Q: What does HSE06 give for In atom adsorbed on the surface of a freestanding 1T-PtSe2 monolayer?
A: The lowest-energy charge state for a mid-gap Fermi level is 1 e, the upper end of the range of stable charges is 1 e and the most negative stable charge state is 0.00 e.

Q: What does r2SCAN+rVV10 give for the in-plane V_Se–V_Se complex in freestanding single-layer 2H-MoSe2?
A: The lowest-energy charge state for a mid-gap Fermi level is 0.00 e.

Q: What does dielectric-dependent range-separated hybrid r2SCAN give for Cl atom adsorbed on the surface of a freestanding 1T-SnS2 monolayer?
A: The lowest-energy charge state for a mid-gap Fermi level is 1 e, the upper end of the range of stable charges is 1 e and the most negative stable charge state is -1 e.

Q: What does rev-vdW-DF2 give for a vanadium substituent on the S sublattice of unsupported monolayer 2H-MoS2?
A: The lowest-energy charge state for a mid-gap Fermi level is 0.00 e.

Q: What does rev-vdW-DF2 give for free-standing phosphorene monolayer with H at one P site?
A: The lowest-energy charge state for a mid-gap Fermi level is 0.00 e.

Q: What does r2SCAN+rVV10 give for S on Se's site in free-standing monolayer 2H-WSe2?
A: The lowest-energy charge state for a mid-gap Fermi level is 0.00 e.

Q: What does HSE06 give for substitutional W on the S sublattice next to an adjacent V_S in the same S sublayer of unsupported monolayer 2H-WS2?
A: The lowest-energy charge state for a mid-gap Fermi level is 0.00 e, the upper end of the range of stable charges is 1 e and the most negative stable charge state is -1 e.

Q: What does r2SCAN+rVV10 give for S-substitutional Si in freestanding ML 1T-HfS2 (remark: a further charge may be stable)?
A: The lowest-energy charge state for a mid-gap Fermi level is 2 e.

Q: What does rev-vdW-DF2 give for free-standing hexagonal BN monolayer with one B atom replaced by Ge?
A: The lowest-energy charge state for a mid-gap Fermi level is 0.00 e.

Q: What does rev-vdW-DF2 give for free-standing 2H-MoTe2 monolayer with an adsorbed Sn atom?
A: The lowest-energy charge state for a mid-gap Fermi level is 0.00 e.

Task: estimate the HSE06 result for oxygen atom replacing selenium in a free-standing InSe monolayer.
Answer: lowest-energy charge state for a mid-gap Fermi level 0.00 e and single stable charge state 0.00 e